With rev-vdW-DF2//r²SCAN+rVV10, we obtain for the etch step (*N)2(*NH)SiBr + H2O(g) → (*N)2SiBr(OH)···*NH2 (H2O adding across the Si-N back bond (to *NH)) on β-Si3N4(0001) with 6.0 NH2 and 6.0 NH per nm² (1.50 nm² cell) (remark: not checked against measurements) an adsorption energy before reaction (negative if bound) of -0.46 eV.
Calculations on polar orthorhombic (Pca21) Hf0.5Zr0.5O2 with Y on 6.25% of the cation sites, compensating vacancies on 1.56% of the O sites and uncompensated vacancies on 1.56% of the O sites (stress-free, one quasi-random Hf15Zr15Y2O62 cell, lowest unconstrained path found for polarization reversal in 32 formula units) with HSE06 on r²SCAN+rVV10 geometries yield a theoretical band gap (at the transition state) of 2.25 eV.
With ωB97X-D3(BJ), we obtain for the gas-phase ligand exchange Ir(hfac)(CO)2 + AlH3 → IrH(CO)2 + AlH2(hfac) (hfac: hexafluoroacetylacetonate) a Ir-H distance (new bond in the first product) of 1.54 Å, a Ir-H Mayer bond order (new bond in the first product) of 0.97, a Hirshfeld charge on the Ir in the first product of -0.01 e, a Al-O distance (new bond in the second product) of 1.87 Å, a Al-O Mayer bond order (new bond in the second product) of 1.28 and a Hirshfeld charge on the Al in the second product of 0.45 e.
Calculations on an O vacancy with added F near the interface of amorphous Al2O3 on amorphous InGaZn4O7 (5.2 Å into the amorphous Al2O3 from interface 1) with HISS (remark: one site in one model; a nearby site is lower; a lower state of another sort isn't counted; includes a wider rearrangement of the stack; a lower structure may be missing; not checked against measurements) yield a passivation reaction energy (negative if exothermic) exchanging atoms with F2 molecules (Fermi level at mid-gap of amorphous InGaZn4O7) of -3.07 eV and a passivation reaction energy (negative if exothermic) from HF, releasing 1/2 H2 (Fermi level at mid-gap of amorphous InGaZn4O7) of -0.03 eV.
Calculations on the gas-phase dissociative ionization e⁻ + HfCl3(acac) → HfCl3⁺ + acac + 2 e⁻ (acac: acetylacetonato) with ωB97M-V//ωB97X-D3(BJ) (remark: not checked against measurements) yield a thermochemical threshold energy at 0 K of 13.37 eV.
With r²SCAN+rVV10, we obtain for CH3F adsorbed on the clean NiSi(010) surface, indexed in the Pnma setting with b shortest (molecularly adsorbed at 0.89 per nm²) (remark: not checked against measurements; the thin slab distorts; the surface is metastable, as it has a lower form) an adsorption energy (negative if bound) of -0.37 eV.
Calculations on the etch step (*Si)SiH3 + H(g) → *Si• + SiH4(g) (H• breaking the last Si-Si back bond) on Si(111), with one H on each top Si atom (1.15 nm² cell) with HSE06-D3(BJ)//r²SCAN+rVV10 (remark: this method missed its lab check on barriers; no saddle was found; semilocal DFT tends to lower or remove radicals' barriers) yield an overall barrier (largest rise from any state to a later one, desorption included) of 0.29 eV.
With rev-vdW-DF2//r²SCAN+rVV10, we obtain for the reaction O-H* + AlMe2(OiPr) → O-AlMe2* + iPrOH (AlMe2(OiPr) = isopropoxodimethylaluminium) on non-crystalline Al2O3 with 7.2 surface OH groups per square nanometer (lateral cell area: 1.11 nm²) (remark: not checked against measurements; includes a surface proton's move; one patch of a glass that a learned potential made; the slab has a lower form) a reaction energy (from the separated reactants to the adsorbed products) of -2.16 eV, a reaction energy (from the separated reactants to the separated products) of -1.56 eV and a desorption energy of the gaseous product of 0.61 eV.
With PBE0-D3(BJ)//ωB97X-D3(BJ), we obtain for the reaction Al(CF3)Cl2(g) + e⁻ → AlCl2⁻(g) + CF3(g) (remark: not checked against measurements) a thermochemical threshold energy at 0 K of 0.81 eV.
Calculations on the reaction O-H* + Sn(NMe2)4 → O-Sn(NMe2)3* + HNMe2 (first ligand exchange) on hydroxylated monoclinic HfO2(001) surface with a bridging OH density of 7.6 nm⁻² (1.06 nm² slab cell) with RPBE//r²SCAN+rVV10 (remark: r2SCAN+rVV10 missed its lab check on barriers; a barrierless path may exist) yield an overall barrier (largest rise from any state to a later one, desorption included) of 1.23 eV.
Calculations on Ge-site Ti in alpha-GeTe (space group No. 160) (chemical potentials referenced to the elemental phases) with r²SCAN+rVV10 with HSE06 band edges (remark: not checked against measurements) yield a formation energy with Fermi level in mid gap of -0.94 eV and a most stable charge with Fermi level in mid gap of 0.00 e.
Calculations on the ligand transfer O* + NbF5 → O-NbF4* + F*, which hands F to a top Si atom (originally bonded to 4 O) on amorphous SiO2 with 1.4 free OH per nm² (1.45 nm² cell) with transition-state theory on r²SCAN+rVV10 (remark: not checked against measurements; a lower path may exist; one patch of a glass that a learned potential made; the site is in a strained three-membered ring; the surface is metastable, as it has a lower form) yield a log10 of the rate of crossing the barrier in s⁻¹ (from the gas at 1 Torr, per free site, 250 °C) of -1.4, a log10 of the rate of crossing the barrier in s⁻¹ (from the gas at 1 Torr, per free site, 350 °C) of -1.4, a log10 of the rate constant of crossing the barrier in s⁻¹ (from the adsorbed state, 150 °C) of -2.1, a log10 of the rate constant of crossing the barrier in s⁻¹ (from the adsorbed state, 250 °C) of 0.5 and a log10 of the rate constant of crossing the barrier in s⁻¹ (from the adsorbed state, 350 °C) of 2.2.
With RPBE//rev-vdW-DF2, we obtain for WO2I adsorbed on W(110) (remark: the same calculation in rev-vdW-DF2 missed its lab check; some starts fell apart, so it may be short-lived) an adsorption energy (negative if bound) of -3.82 eV and a formation energy (against W(s), HI(g), H2O(g) and H2(g)) of -2.48 eV.
Calculations on polar orthorhombic (Pca21) HfO2 with La on 6.25% of the cation sites and Ta on 6.25% of the cation sites (σ = 0, Hf28La2Ta2O64 SQS (one configuration), homogeneous P reversal through Pbcm, O anions traversing the metal planes) with HSE06 on r²SCAN+rVV10 geometries yield a theoretical band gap (at the transition state) of 5.18 eV.
With RPBE//r²SCAN+rVV10, we obtain for the reaction Hf* + 4 F* + Htfac(g) → Hf vacancy + HfF3(tfac)(g) + HF(g) (tfac = trifluoroacetylacetonate) at a top Hf atom (originally bonded to 6 F) on HfF4(100) (1.52 nm² cell) (remark: r2SCAN+rVV10 missed its lab check on which materials etch) an overall reaction energy per atom removed of 0.97 eV.
Calculations on an In atom (bonded to 6 O; 3.20 Å from the defect) at interstitial H (charge -1; as a hydroxyl; nearest metals Ga at 2.4 Å, In at 2.7 Å, In at 2.8 Å, In at 2.8 Å and In at 3.2 Å) in non-crystalline In-Ga oxide of metal composition In:Ga = 2:1 with DFT (r2SCAN) (remark: not checked against measurements; a learned potential made the glass; it may ionize in a larger cell; metals trap two of the electrons, and in HSE06 such forms are almost never as stable as charge +1; without the cell's charged background, about 0.2 eV higher per unit of positive charge; with the core hole its sign may differ) yield an initial-state In 1s binding-energy shift (relative to its element's mean in the defect-free film) of 0.26 eV and an initial-state In 1s binding-energy shift (relative to the same atom without the defect) of 0.11 eV.
With DFT (PBEsol), we obtain for the surface vacancy on fcc Al(311) (non-reconstructed surface) (remark: the same calculation in r2SCAN missed its lab check on pure metals' adatoms) a migration barrier (along [0-11]) of 0.55 eV, an activation energy of diffusion, formation plus migration (along [0-11]) of 0.77 eV, a migration barrier (across [0-11]) of 0.81 eV and an activation energy of diffusion, formation plus migration (across [0-11]) of 1.03 eV.
With BEEF-vdW on rescaled rev-vdW-DF2 geometries, we obtain for diffusion of O toward the bulk at the Al/Co-terminated CoAl(110) surface (most weakly bound O adatom at a coverage of 10.3 atoms/nm² (7 per cell), the rest remaining adsorbed, from its most stable surface site to its most stable subsurface site within 2.15 Å of the surface) (remark: not checked against measurements; magnetic, but relaxed without spin) an overall barrier (without zero-point energy) of 1.41 eV.
With ωB97M-V/SMD//B3LYP-D4 with no outer waters, we obtain for [Ir(OH)3(H2O)3] (solvent: water) (six-coordinate octahedral, total spin 0) a HOMO energy of -8.283 eV, a LUMO energy (may be a diffuse state) of 0.636 eV, a continuum solvation energy of -165.9 kJ/mol and a dipole moment of 6.12 D.
Calculations on substitutional F at the O site in a-InGaZnO with In:Ga:Zn = 1:1:4 (4-fold O site, pre-defect Zn–O distances 1.99/2.03/2.04/2.09 Å) with DD-PBE0 (remark: a learned potential made the glass; not checked against measurements; one site in one model) yield a transition level below conduction band (+1/-1) of -0.36 eV.
With r²SCAN+rVV10, we obtain for interstitial Ta in ordered InAs0.25P0.75 (space group No. 215) (alloy with an ordered atomic arrangement) a distance from the Ta atom to its nearest neighbour, P (charge +5) of 2.41 Å, a distance from the Ta atom to its nearest neighbour, P (charge +4) of 2.42 Å, a distance from the Ta atom to its nearest neighbour, P (charge +3) of 2.45 Å and a distance from the Ta atom to its nearest neighbour, P (charge +2) of 2.41 Å.
With LAK with a full core hole on r²SCAN geometries, we obtain for an O atom (neighbours Ga at 1.91 Å (which has 4 O), Ga at 1.91 Å (4 O), Ga at 1.99 Å (5 O), Ga at 2.23 Å (5 O)) in Ga2O3 in the amorphous phase (non-defective cell, melt-quench realization 3, spectrum broadened by 1 eV, photon energies calibrated using the experimental ZnO peak) (remark: not checked against measurements; a learned potential made the glass) a peak cross-section of the O K-edge absorption (1st of 3 peaks) of 1.37 Mb, a peak cross-section of the O K-edge absorption (2nd of 3 peaks) of 0.95 Mb and a peak cross-section of the O K-edge absorption (3rd of 3 peaks) of 0.41 Mb.
Calculations on O impurity in the Σ5 (001) twist GB of fcc Ir (1 solute atom per 0.74 nm²) with DFT (PBEsol) (remark: only its sign in r2SCAN was checked against measurements) yield a Rice-Wang change in the work of separation per solute atom (negative if embrittling) (solute at its most stable site on either fracture surface) of -2.70 eV.
Calculations on wurtzite AlN with Dy on 25% of the cation sites (stress-free, one quasi-random Al36Dy12N48 cell) with DFT-LDA (remark: not checked against measurements) yield a lattice constant a of 3.260 Å and a lattice constant c of 5.084 Å.
Calculations on perovskite SrTiO3 with 1 Sr replaced by Ba in a supercell of 4 formula units ((001) film clamped to the lattice of SrVO3, space group Cmm2, pseudocubic axes a ≤ b, single domain at 0 K and fixed strain) with r²SCAN+rVV10 with PBEsol's Born charges and ε∞ (remark: this method missed its lab check; for one orientation of the dopants; the cell is polar, so this may be a frozen ferroelectric's response; omits the quantum motion that keeps real SrTiO3 non-polar) yield a permittivity between fields of ±1 MV/cm (normal to the film) of 38.4, a polarization induced by 1 MV/cm (normal to the film, in the stiffer sense) of 3.29 μC/cm² and an energy density stored at 1 MV/cm (normal to the film, in the stiffer sense) of 1.65 J/cm³.
Calculations on zinc-blende Al0.75Sc0.25N co-doped with 4.17% Be on the cation sublattice and 4.17% O on the anion sublattice (cell and ions relaxed to zero stress, single Al34Sc12Be2N46O2 SQS cell) with r²SCAN+rVV10 (remark: not checked against measurements) yield an energy relative to the wurtzite phase of 100.7 meV per formula unit.
Calculations on Ag on C's site in 4H-SiC (space group P63mc) (4H polytype, hexagonal (h) C site, charge +3) with DFT (PBEsol) (remark: from a small supercell, whose images affect the defect strongly) yield an on-site force constant of Ag (softest direction) of 11.7 eV/Å², an on-site force constant of Ag (intermediate direction) of 11.7 eV/Å² and an on-site force constant of Ag (stiffest direction) of 13.5 eV/Å².
With LC-ωPBE-D3(BJ)/SMD//B3LYP-D4, we obtain for HF2⁻ attack on a Si(OSiH3)3-OH cluster representing SiO2 with Si–O bond rupture in aqueous medium (3 extra explicit H2O, [etchant] = 1 M, associative pathway) (remark: this method missed its lab check; the change with temperature is unreliable) a log10 of the Eyring rate per bond in s⁻¹ (80 °C, 1 mol/L of etchant) of 2.6.
Calculations on a C atom (in CHO2; bonded to H and 2 O) of reacted HCOOH (split into CHO2 (on In and Zn) and H (on O)) on bare a-InGaZnO4 (coverage = 0.86/nm2) with r²SCAN ΔSCF on r²SCAN+rVV10 geometries (remark: not checked against measurements; one small patch, and a learned potential made the glass; other products may be lower) yield an initial-state part of the C 1s shift (relative to C bonded to H and 2 O in gaseous HCOOH) of 1.13 eV.
Calculations on Zn(iPr-amd)(C2H5) adsorbed on Co(0001) (iPr-amd: N,N'-diisopropylacetamidinate) with optB88-vdW//rev-vdW-DF2 (remark: the same calculation in rev-vdW-DF2 missed its lab check on binding energies) yield a harmonic free energy of adsorption at 10 Pa (200 °C) of -0.76 eV, a harmonic free energy of adsorption at 10 Pa (300 °C) of -0.42 eV and a harmonic free energy of adsorption at 10 Pa (400 °C) of -0.09 eV.
Calculations on the gas-phase reaction [Be(OiPr)2]2 → 2 Be(OiPr)2 with CCSD(T)//PBE0-D3(BJ) (remark: not checked against measurements) yield a dissociation enthalpy at 298 K of 250.0 kJ/mol.
Calculations on an O atom (bonded to 3 In and 1 Ga at 2.02 to 2.31 Å) in amorphous In-Ga-Zn oxide (In:Ga:Zn = 2:1:1) (defect-free, quenched sample 1) with r²SCAN with semicore states (remark: such values missed their lab check; a learned potential made the glass) yield a quadrupole coupling C_Q of ¹⁷O of 2.76 MHz.